HSE06 run on hydrogen interstitial near the interface between orthorhombic Hf0.5Zr0.5O2(100) and amorphous Al2O3, 0.9 Å into the orthorhombic Hf0.5Zr0.5O2 from interface 2, bonded to 1 O at charge +1, bonded to 1 Al + 1 Hf + 1 Zr at charge -1 (remark: one site in one model) finished: M_tot (spin) for charge state +1 = 0.00 μ_B, shortest bond distance from the H atom, to a neighbouring O, charge state +1 = 0.963 angstrom, IAO partial charge on H (charge state +1) = 0.35 e
HSE06 run on an O vacancy with added N near the interface of monoclinic HfO2(001) on amorphous SiO2, 5.9 Å into the monoclinic HfO2 from interface 1 (remark: one site in one model) finished: M_tot (spin) for charge state 0 = 1 μ_B, shortest bond distance from the N atom, to a neighbouring Hf, charge state 0 = 2.105 angstrom, IAO partial charge on N (charge state 0) = -0.65 e, largest Hirshfeld atomic magnetic moment, on N, in charge state 0 = 0.72 μ_B
HSE06 run on N_O near the a-Al2O3/a-InGa3Zn2O8 interface, 0.7 Å into the amorphous Al2O3 from interface 1, at a site bonded to 3 Al (remark: one site in one model) finished: M_tot (spin) for charge state 0 = 1 μ_B, shortest bond distance from the N atom, to a neighbouring Al, charge state 0 = 1.848 angstrom, IAO partial charge on N (charge state 0) = -0.77 e, largest Hirshfeld atomic magnetic moment, on N, in charge state 0 = 0.72 μ_B
HSE06 run on Au on Si's site near the interface of pseudomorphic Si0.75Ge0.25 on Si(001), 2.1 Å into the Si0.75Ge0.25 from interface 1, at a site bonded to 4 Si (remark: one site in one model) finished: M_tot (spin) for charge state +1 = 0.00 μ_B, shortest bond distance from the Au atom, to a neighbouring Si, charge state +1 = 2.429 angstrom, IAO partial charge on Au (charge state +1) = 0.61 e
HSE06 run on V_O with H and F added, near the amorphous SiO2/amorphous InGaZnO4 interface, 2.2 Å into the amorphous InGaZnO4 from interface 1 (remark: one site in one model) finished: M_tot (spin) for charge state +2 = 0.00 μ_B
HSE06 run on N on O's site with added H near the interface of amorphous Al2O3 on amorphous InGaZnO4, 2.7 Å into the amorphous Al2O3 from interface 1 (remark: one site in one model) finished: M_tot (spin) for charge state +1 = 1 μ_B, largest Hirshfeld atomic magnetic moment, on N, in charge state +1 = 0.78 μ_B
HSE06 run on N vacancy with added H and F near the interface of Si3N4 on the polar faces of GaN, 1.4 Å into the GaN from interface 1, the Ga face, (0001), of GaN against Si3N4 (remark: one site in one model) finished: M_tot (spin) for charge state +2 = 1 μ_B, largest Hirshfeld atomic magnetic moment, on Ga, in charge state +2 = 0.39 μ_B
HSE06 run on Si vacancy with N in place of C beside it near the interface of SiO2 on the polar faces of 4H-SiC, 3.2 Å into the 4H-SiC from interface 1, the Si face, (0001), of 4H-SiC against SiO2 (remark: one site in one model) finished: M_tot (spin) for charge state -2 = 1 μ_B, largest Hirshfeld atomic magnetic moment, on C, in charge state -2 = 0.54 μ_B